First-principles data

1. Ag2In3 (space group P-3m1), (10-10) surface, 8.3 Å film: DFT-PBE vacuum work function 4.00 eV
2. gallium aluminum arsenide GaAl6As7 (space group #8): HSE06@PBE calculated largest eigenvalue gap in the neighborhood of the Fermi level 1.925 eV, calculated HOMO-LUMO energy gap ΔEHL 1.925 eV